LAK on r2SCAN geometries gives an O atom (bonded to 3 Ga; 3.51 Å from the defect) at interstitial H (charge -1; as H on metal; nearest metals Ga at 1.5 Å, Ga at 2.5 Å, Ga at 3.0 Å, Ga at 3.1 Å and Ga at 3.3 Å) in non-crystalline In-Ga oxide of metal composition In:Ga = 1:2 (remark: such values missed their lab check; a learned potential made the glass; usually not the lowest form at this charge) a nuclear quadrupole coupling constant C_Q of ¹⁷O of 5.26 MHz.
r2SCAN+rVV10 predicts that the band of the Ga-O stretch of OH bonded to Ga (the lower in wavenumber of 2 such; one mode per cell) at the reacting site before the step O-H* + Si(OEt)4 → O-Si(OEt)3* + EtOH on amorphous InGaZnO4 with 6.9 OH per nm² (1.2 nm² cell) (remark: one small patch, and a learned potential made the glass) has an average bond length for the stretching mode of 1.824 Å and a Cartesian force constant of the bonded pair projected onto the bond axis of 16.5 eV/Å².
r2SCAN+rVV10 with PBEsol's Born charges and ε∞ predicts that NaTaO3 perovskite ((111) film at -2% biaxial strain, space group P21/c, pseudocubic axes a ≤ b ≤ c, single domain at 0 K and fixed strain) (remark: this method missed its lab check; its force constants are noisier than usual; the soft mode is very sensitive to the pseudopotentials) has an average static permittivity ⟨εs⟩ of 85.8, a static dielectric constant perpendicular to the film of 104, a static relative permittivity along the a axis of 76.9, a static εr along b of 90.2 and a zero-frequency relative permittivity for E ∥ c of 90.2.
r²SCAN gives the 11 O atoms (those within 4 Å of the defect) at interstitial H (charge -1; as H on metal; nearest metals Zn at 1.6 Å, Ga at 1.8 Å, Zn at 2.4 Å, Ga at 3.0 Å and Zn at 3.1 Å) in non-crystalline Ga-Zn oxide of metal composition Ga:Zn = 1:1 (remark: not checked against measurements; a learned potential made the glass; usually not the lowest form at this charge; without the cell's charged background, about 0.2 eV higher per unit of positive charge) an average initial-state O 1s core-level binding energy shift relative to the same atoms in the defect-free structure of -0.27 eV.
r²SCAN predicts that an Y–N defect pair (YZr–NO) in monoclinic ZrO2 (charge +4, at a 3-fold site of O, C1 symmetry, atom: the defect's N, with 2 O, 2 Zr and 1 Y as neighbours) (remark: the structure may be metastable in r2SCAN) has an ωE (stiffest axis, all other atoms clamped) of 1057 1/cm, an Einstein-oscillator wavenumber ν̃_E for one atom vibrating along its second-stiffest axis in an otherwise rigid lattice of 991 1/cm and an Einstein wavenumber along the softest principal axis (all other atoms fixed) of 447 1/cm.
r2SCAN+rVV10 gives the reaction Hf(acac)* + 3 F* → Hf vacancy + HfF3(acac)(g) at a top Hf atom (originally bonded to 6 F) on amorphous HfOF2 model (1.39 nm² cell) (remark: not checked against measurements; one site of one small amorphous model) an E_des of the etch product of 3.28 eV.
RPBE//r2SCAN+rVV10 gives the reaction In* + 3 F* + 2 NMe3(g) → In vacancy + InF3(NMe3)2(g) at a top In atom (originally bonded to 6 F) on InF3(01-12) (1.17 nm² cell) (remark: not checked against measurements) an overall reaction energy per atom removed of 1.44 eV.
r2SCAN on HSE06 geometries predicts that a W–Ga defect pair (WHf–GaHf) in ordered Hf0.5Zr0.5O2 in Pc, #7 (polar orthorhombic phase, Hf and Zr in alternate (001) planes, charge -2, spin 3/2, about C1 symmetry, nucleus: O with 2 Zr at 2.11 to 2.23 Å, 1 W at 2.19 Å and 1 Hf at 2.26 Å, 2.19 Å from the atom with the most spin) has an e²qQ/h for ¹⁷O of -1.90 MHz and an integrated spin magnetization in the atom's Voronoi volume of 0.081 electrons.